Simulation summary

Formula, Symmetry, System, Theory, Remark, Defect formation energy [eV]
MgZr3Pt2PdIn2, Cm, "neutral indium antisite on the zirconium site (13-fold site), 27 atoms per supercell, pure elements as reference", PET-OMat-S (machine-learned potential), -, 1.22
Cu14ZnIn, P4/mmm, "neutral Cu vacancy (site 1 of 5), 32-atom cell, from the pure elements", r2SCAN+SOC, doubtful: it includes the strain energy of another functional's geometry, 1.17